DFT results

crystal, system, theory, remark, "H(298 K) − ΣH(free reactants, 298 K) [kJ mol⁻¹]"
intermediate species in the vapor-phase ligand exchange of Ti(CH3)Cl3 with Al(C2H5)3 producing Ti(C2H5)Cl3 and Al(C2H5)2(CH3), "singlet, with both the reactant and the product bonds", PBE0-D3(BJ)//ωB97X-D3(BJ), not checked against measurements, -44.2
the reactant complex of the gas-phase protolysis Rh(C2H4)2Cp + CH3C(O)OH → Rh(CH3C(O)O)(C2H4)2 + CpH, singlet, PW6B95-D3(BJ)//ωB97X-D3(BJ), not checked against measurements, -33.5
product complex of the gas-phase ligand exchange Mo(CH2CHCH2)Cp(CO)2 + SiH2Cl2 → MoHCp(CO)2 + SiHCl2CH2CHCH2, spin multiplicity 1, r²SCAN-D4//ωB97X-D3(BJ), not checked against measurements, -31.4
product complex of the gas-phase abstraction TaH3Cp2 + F → TaH2Cp2 + HF, multiplicity = 2, PBE0-D3(BJ)//ωB97X-D3(BJ), not checked against measurements; strong spin-orbit coupling is left out, -335.3